1. TiAlN₂ in I4₁/amd, no. 141, diffusion of the Pt_N-V_N complex, an ordered alloy: RPBE on r²SCAN geometries (remark: the same calculation in r2SCAN missed its lab check; diffusion in real samples may be far faster) activation energy of diffusion with equilibrium vacancies, referenced to N₂ 5.45 eV